| Compound | Space group | Theory | Result |
|---|---|---|---|
| Tl3IBr2 | P-3m1 | r²SCAN+rVV10 | energy above the hull (EAH) 30 meV per atom; atomisation energy per atom 2.76 eV per atom; crystallographic density Dx 6.58 g/cc; DFT+SOC formation energy -0.764 eV per atom |
| strontium gold silicide SrAu6Si2 | P4/mmm | r²SCAN | average Bader charge of Sr 1.44 e; average Bader charge of Au -0.40 e; average Bader charge of Si 0.47 e |
| TlMn2InBr8 | C2/m | r²SCAN+U+rVV10 | mean Bader basin volume V_Bader of Tl 34.2 Å³; mean Bader basin volume V_Bader of Mn 15.2 Å³; mean Bader basin volume V_Bader of In 15.2 Å³; mean Bader basin volume V_Bader of Br 37.0 Å³ |
| C14H14O5 | P-1 | r²SCAN+rVV10 | occupation n_2p per C atom 2.7; occupied C 2p band center relative to the valence band maximum -4.92 eV; occupation n_1s per H atom 0.7; occupied H 1s band center relative to the valence band maximum -5.14 eV; occupation n_2p per O atom 4.4; occupied O 2p band center relative to the valence band maximum -4.17 eV |